DFT results

TiNbWN3 (#8)
functional: LDA
DOS within ~0.2 eV of E_F: 0.140 states/eV per atom